First-principles data

Compound & System & Theory & Remark & Result \\
\hline
GaN(10-10) slab with a single H adsorbed on every top-layer N and a single NH2 on every top-layer Ga & band of the N-H stretch of weakly hydrogen-bonded NH bonded to three Ga (one mode per cell) at the reacting site before the step N-H* + SiMe3(NMe2) → N-SiMe3* + HNMe2, simulation cell of 1.0 nm² & r2SCAN+rVV10 & not checked against measurements & infrared intensity I_⊥ (per cell, field perpendicular to the surface plane) 9.6 km/mol \\
bilayer of a-HfO2 on top of a-SiO2 & O atom (bonded to 1 Si at 1.62 Å and 1 Hf at 1.98 Å with an angle of 130°; 2.4 Å from the defect's centre; 1.5 Å into the amorphous SiO2 from the interface) at interstitial H (charge -1; 1.5 Å into the amorphous SiO2 from the interface) in a stack & HSE06 ΔSCF & atoms' shifts narrowly missed their lab check; one small model of the interface & ΔE_B(O 1s) relative to the same atom in the defect-free system -2.52 eV \\